compound, case, theory, remark, result
(111) surface of CaF2, "reaction Ca* + 2 F* → Ca vacancy + CaF2(g) at a top Ca atom (originally bonded to 7 F), in-plane supercell area: 1.52 nm2", RPBE//r2SCAN+rVV10, not checked against measurements, etch product desorption energy 4.75 eV
interface between SiO2 and Si(001) in model 2, "Si dangling bond (backed by three Si, a centre of the Pb family) near the interface, 1.3 Å from interface 2 on the Si side", TASK, one site in one model; one charge is only metastable; the same calculation in HSE06 failed its lab check, thermodynamic transition level ε(+1/0) relative to the Si valence band maximum -0.52 eV
reaction MnI(CO)5(g) + e⁻ → MnI(CO)4(g) + CO⁺(g) + 2e⁻, -, r2SCAN-D4//ωB97X-D3(BJ), not checked against measurements, "Eth (thermochemical, 0 K) 15.27 eV"
c-silicon, "substitutional zinc dopant, charge 0, spin 1, about C3v symmetry, nucleus: Si with 4 Si at 2.35 to 2.37 Å, 3.84 Å from the atom with the most spin, mean of 6 alike", PBEsol on HSE06 geometries, the ground state is unsure; sensitive to the k-mesh, atomic spin population (Voronoi partitioning) 0.034 electrons
hexagonal magnesium diboride, -, PBEsol + Boltzmann transport, the same calculation in r2SCAN missed its lab check; the phonons aren't converged, "electron mean free path in the a direction at 295 K, as the ρλ product over the electron-phonon resistivity 14.6 nm; c-axis electron mean free path at 295 K, ρλ/ρph 19.6 nm; a-axis electron mean free path at 295 K (current-weighted average) 19.3 nm; c-axis electron mean free path at 295 K (current-weighted average) 21.9 nm"
the gas-phase dissociation B(SH)2 → B(SH) + SH, -, PBE0-D3(BJ)//ωB97X-D3(BJ), not checked against measurements, bond dissociation energy D_0 3.76 eV
polar Pca2₁ Hf0.5Zr0.5O2 with cation-site Ta and anion-site N fractions of 6.25% and 3.12% respectively, "mechanically free, single SQS configuration Hf15Zr15Ta2O62N2, uniform polarization flip, spacer layers turn polar and polar layers turn into spacers", HSE06 on r2SCAN+rVV10 geometries, another path to the same state is lower, calculated band gap (at the transition state) 5.2 eV
the gas-phase ion-pair formation e⁻ + HfCl3(O2CH) → HfCl3⁺ + O2CH⁻ + e⁻, -, ωB97M-V//ωB97X-D3(BJ), not checked against measurements, "Eth (thermochemical, 0 K) 9.97 eV"
bare TiN(100), "reaction [C5H4N]* + MoO2Cl2 → Cl* + [C5H4N]MoO2Cl* at a full inhibitor layer of pyridine (bound by pyridine → C5H4N* + ½ H2; 4.5 per nm²), less one molecule per cell,, 1.78 nm² cell", optB88-vdW//r2SCAN+rVV10, not checked against measurements; in the adsorbed product the ligand only bridges to the surface, "final-state energy with products adsorbed, relative to reactants at infinite separation -0.85 eV"
"adsorption system of SiH2I2 on hydroxylated ZrO2(-111) (monoclinic phase), 4.5 bridging OH nm^-2", "adsorbed without dissociation, 0.75/nm²", r2SCAN+rVV10, "at best metastable, as a reacted form is lower in r2SCAN+rVV10; a bond of the surface opens", adsorption-induced deformation energy of the surface 1.44 eV; E_def(adsorbate) 2.50 eV; E_int between the deformed adsorbate and surface -5.96 eV; non-local van der Waals contribution to the adsorption energy -0.47 eV; adsorption ΔZPE 0.06 eV; harmonic wavenumber of the highest-frequency adsorbate mode 2015 cm⁻¹
the reaction CH2C(O)CHC(O)O* → CH2C(CH)O* + CO2* on Cu(111), -, harmonic transition-state theory on RPBE//rev-vdW-DF2, -, "decadic logarithm of the forward rate coefficient in s⁻¹ at 200 °C 6.8; decadic logarithm of the forward rate coefficient in s⁻¹ at 300 °C 8.1; decadic logarithm of the forward rate coefficient in s⁻¹ at 400 °C 9.1; log10(k_rev/s⁻¹) at 300 °C, per site at unit coverages 5.2"
decomposition of adsorbed CCHC(O)CCHC to adsorbed CCHC(C)O and adsorbed CHC on the Mo(110) surface, -, RPBE//rev-vdW-DF2, -, energy barrier for the surface reaction from the adsorbed initial state 0.72 eV